Simulation summary

At the r2SCAN level, a baddeleyite TiO2(100) slab (14.1 Å film) shows a CBM depth below vacuum of 5.22 eV. In experiments on TiO2 (phase not stated), the electron affinity is 4.1 eV (from conduction band minimum versus vacuum).

At the r2SCAN level, the (10-10) surface of Al5InN6 (P31m) (14.4 Å film) shows a CBM depth below vacuum of 3.34 eV.

According to HSE06@PBE, a free-standing 2D crystal of α-MoO3 (Pnma) (2 layers) has a CBM depth below vacuum of 6.30 eV. In the lab, MoO3 (Pnma) shows an electron affinity of 6.4 eV.

According to PBEsol, the (10-10) surface of wurtzite HgTe (P63mc) (4.0 Å film) has a CBM depth below vacuum of 4.03 eV. Measurements on HgTe (F-43m) find an electron affinity of 5.5 eV.